First-principles data

Within HSE06, Al6Si5 (R-3c) (-2.4% biaxial strain in the (0001) plane) is found to have a cell length a of 11.01 Å, a c-axis length of 11.62 Å, a density ρ of 2.468 g/cm^3, a mean nearest-neighbour (NN) spacing of 2.433 Å, a minimum first-shell coordination distance d_min of Si of 2.363 Å and a longest Si–neighbour distance in the first coordination sphere of 2.574 Å.